First-principles data

[r²SCAN] Zr4CS (C2/m, monoclinic): average Bader volume per Zr atom = 19.4 Å³, average Bader volume per C atom = 15.2 Å³, average Bader volume per S atom = 20.7 Å³
[r²SCAN] La2Pd3Al4Sn (P-4m2, tetragonal): average Bader volume per La atom = 22.6 Å³, average Bader volume per Pd atom = 29.3 Å³, average Bader volume per Al atom = 11.1 Å³, average Bader volume per Sn atom = 28.9 Å³
[r²SCAN+U] Ba4CaMn2MoO12 (R3m, rhombohedral): average Bader volume per Ba atom = 23.2 Å³, average Bader volume per Ca atom = 10.7 Å³, average Bader volume per Mn atom = 6.6 Å³, average Bader volume per Mo atom = 8.4 Å³, average Bader volume per O atom = 13.5 Å³
[r²SCAN] MgIrPdAl (F-43m, cubic): average Bader volume per Mg atom = 4.8 Å³, average Bader volume per Ir atom = 26.4 Å³, average Bader volume per Pd atom = 20.1 Å³, average Bader volume per Al atom = 5.8 Å³
[r²SCAN] ScNbFe2 (P4/mmm, tetragonal): average Bader volume per Sc atom = 10.8 Å³, average Bader volume per Nb atom = 14.5 Å³, average Bader volume per Fe atom = 17.2 Å³
[r²SCAN+U] Sr4MnPdO8 (Cmmm, orthorhombic): average Bader volume per Sr atom = 16.1 Å³, average Bader volume per Mn atom = 6.5 Å³, average Bader volume per Pd atom = 10.2 Å³, average Bader volume per O atom = 13.2 Å³
[r²SCAN] Tm2Mn3Si5 (P4/mnc, tetragonal): average Bader volume per Tm atom = 14.4 Å³, average Bader volume per Mn atom = 12.2 Å³, average Bader volume per Si atom = 17.0 Å³
[r²SCAN] Y5Mg4Pd2 (Pbam, orthorhombic): average Bader volume per Y atom = 21.0 Å³, average Bader volume per Mg atom = 24.4 Å³, average Bader volume per Pd atom = 37.7 Å³